* NiSi2 (nickel disilicide) (Fm-3m, cubic), C at a vacancy of Ni near Ni on Si's site: r2SCAN (remark: the real crystal may never be dilute in its defects; may depend on the cell's size) displacement of the C atom from the nearest ideal Ni lattice site 1.03 Å
* TiN (Fm-3m), Ir migration by the vacancy mechanism, on N's site, paired with a vacancy of N: r2SCAN Bader charge on Ir in the most stable configuration -1.57 e, magnetic moment of Ir in the lowest-energy state 0 Bohr magnetons, relaxation volume in the lowest-energy state 15.9 Å³, minimum Ir-Ti distance in the ground state 2.29 Å, minimum Ir-N distance in the ground state 2.96 Å
* gas-phase ligand transfer Pt(CH3)2(1,5-cod) + SiH2I2 → Pt(CH3)(1,5-cod)I + SiH2ICH3, cod: 1,5-cyclooctadiene: ωB97M-V//ωB97X-D3(BJ) (remark: not checked against measurements) enthalpy change from reactants to products at 298 K -84.9 kJ mol⁻¹, ΔG_rxn (100 °C, 1 bar) -87.4 kJ mol⁻¹, ΔG_rxn (200 °C, 1 bar) -87.9 kJ mol⁻¹, ΔG_rxn (300 °C, 1 bar) -88.4 kJ mol⁻¹, ΔG_rxn (400 °C, 1 bar) -88.8 kJ mol⁻¹
* reaction AlH3(N(CH3)3)* → AlH2(N(CH3)3)* + H* on Al-terminated Al3Ti(110) precovered with 6.4 I per nm², 1.4 nm² cell: harmonic transition-state theory on RPBE//rev-vdW-DF2 (remark: the layer has a lower arrangement that the search missed; any barrier to entering the layer is left out; may be too fast, as any rise to the separated fragments isn't counted) log10 of the reactive sticking probability at 300 °C, assuming no blocking by the layer -8.8
* Ru substituting for Mo at the (211) twin boundary in C11b MoSi2, most stable site, one solute atom per 0.85 nm²: r2SCAN d_min(Ru-Si) at the Ru solute 2.48 Å, d_min(Ru-Mo) at the Ru solute 3.07 Å, atoms-in-molecules (AIM) charge of the Ru solute atom -0.76 e, atomic volume of the Ru solute (Voronoi) 13.7 Å³
* Ta (tantalum) (Im-3m, cubic), P_Ta at the unstable stacking fault along the 1/2[1-11] slip path on (110): r2SCAN (remark: not checked against measurements) segregation energy at the site closest to the fault plane (negative = bound) -0.722 eV, change in fault energy per 1% of sites, estimated for a dilute random solid solution -23.4 mJ/m²
* OH-terminated α-cristobalite SiO2(101) with 4.9 single Si-OH groups per nm², band of the bend of OH bonded to Hf (one mode per cell) at the reacting site after the step O-HfCl(OH)2* + H2O → O-Hf(OH)3* + HCl (earlier: HfCl4 binds at O-H and loses Cl as HCl, then H2O replaces the grafted group's Cl with OH, releasing HCl (twice)), 1.6 nm² cell: r²SCAN+rVV10 (remark: such values missed their lab check in r2SCAN+rVV10; the product may have lower forms; less sure, as it couples to atoms that were held) vibrational frequency in the harmonic approximation 744 cm^-1
* Si(100)-(2×1) slab with one NH2 at the same end of every dimer in a row and one H at the opposite end, C atom (bonded to 3 H and C; one of 2 alike) of intact adsorbed AlMe2(OiPr), coverage 0.85 per nm²: HSE06 ΔSCF on r²SCAN+rVV10 geometries (remark: its lab check passed, but had no case like this) binding energy E_b of the carbon 1s level with respect to the vacuum level of the surface without adsorbates (calibrated to one measured line) 288.80 eV
* Re_1 on clean GaN(10-10): r²SCAN+rVV10 (remark: a lower site may have been missed; the adatom is metastable, as it's lower once it enters or rearranges the surface) nearest-neighbour distance to N at the preferred adsorption site 1.88 Å, h_ad at the global-minimum site (zero at the clean surface's outermost atom) 1.10 Å, Bader charge at the most stable site 0.79 e, abs(μ_spin) on the adatom (Hirshfeld, lowest site) 0.88 Bohr magnetons
* non-crystalline In–Ga–Zn oxide with [In]:[Ga]:[Zn] = 4:1:1, O atom (bonded to 2 In, 1 Ga and 1 Zn; 2.90 Å from the defect) at interstitial H (charge +1; as a hydroxyl; nearest metals In at 2.5 Å, In at 2.6 Å, In at 2.6 Å, In at 2.7 Å and Ga at 2.8 Å): r2SCAN (remark: not checked against measurements; a learned potential made the glass; without the cell's charged background, about 0.2 eV higher per unit of positive charge; with the core hole its sign may differ) initial-state ΔBE(O 1s) vs. the O mean in the defect-free film 0.30 eV, initial-state chemical shift of the O 1s XPS binding energy from the same atom's defect-free value 0.13 eV
* Ir(111), with a quarter layer of O in fcc hollows (2×2), band of the C-H stretch of CH bonded to two C and Pt (3 modes per cell) at the reacting site after the step Pt(MeCp)Me3 → C9H15Pt* + H* (Pt(MeCp)Me3 dissociates at a C-H bond of the ring's methyl), 1.0 nm² cell: PBEsol (remark: the product may have lower forms) average length of the stretching bonds 1.091 Å
* Si substituting for Hf near the a-HfO2/a-InGaZn4O7 interface, 2.5 Å into the amorphous HfO2 from interface 1, at a site bonded to 7 O: HSE06 (remark: one site in one model; a metastable level; includes a wider rearrangement of the stack; not converged with the cell's size; this method missed its lab check; includes rebonding) unrelaxed trap level (+1 → 0, initial-state geometry) above the valence band top of amorphous InGaZn4O7 3.11 eV, E_relax after vertical transition (+1 → 0) 1.75 eV, unrelaxed trap level (0 → +1, initial-state geometry) above the valence band top of amorphous InGaZn4O7 0.32 eV, E_relax after vertical transition (0 → +1) 1.04 eV, 1D configuration coordinate offset ΔQ, charge states +1/0 13.2 amu^½ Å
* fluorinated monoclinic HfO2(001) with 7.6 × 10¹⁴ bridging F atoms/cm², surface Hf atom (bonded to 4 O and 2 F, and to F of the adsorbate; 1.0 Å below the adsorbate-free surface's top heavy atom) beside reacted MoF6 (split into F5Mo (on Hf and O) and F (on Hf)), coverage 0.95 per nm²: HSE06 ΔSCF on r²SCAN+rVV10 geometries (remark: its lab check passed, but had no case like this; one of several forms of this termination; the surface is metastable, as it has a lower form; other products may be lower; less sure for a transition metal in a compound) Hf 4f7/2 binding energy shift relative to the substrate peak 0.17 eV
* reaction AlH(CH3)2* → AlH(CH3)* + CH3* on Al/Sc-terminated Al3Sc(111) precovered with 2.5 Me-amd per nm², 2.03 nm² cell, Me-amd: N,N'-dimethylacetamidinate: RPBE//rev-vdW-DF2 (remark: the barrier may be too high, as the path starts above the reactants' lowest state; the surface itself rearranges; the layer rearranges into a higher form than its reference, and a lower one may exist; the clean surface's cell may differ in width; the top lies below the separated reactants or products) ΔΔE_TS (covered − clean, each vs. gas phase) 0.22 eV
* clean MgO(100) surface, surface Mg atom (bonded to 5 O, and to Cl of the adsorbate; level with the adsorbate-free surface's top heavy atom) beside the adsorbed product of the step Si2Cl6 → SiCl3* + SiCl3* (SiCl3 = trichlorosilyl), coverage 0.71 per nm²: PBEsol ΔSCF on r²SCAN+rVV10 geometries (remark: its lab check passed, but had no case like this; its calibration, in a metal, may not carry over; the product may have lower forms) binding energy E_b of the magnesium 2p3/2 level with respect to the vacuum level of the surface without adsorbates (calibrated to one measured line) 53.88 eV
* α-Al2O3 (R-3c), Ga on Al's site next to interstitial H, net spin 1 μB at charge -2 and 0 μB at charge -3, in a metastable form at charge -3: r2SCAN (remark: the pair isn't bound at some charges; one charge would lose its carrier to a band; such energies were too low in their lab check) vertical optical ionization energy, electron to the conduction band, initial charge state -3 1.30 eV, photon energy of vertical emission on hole capture at charge -3, if radiative 5.85 eV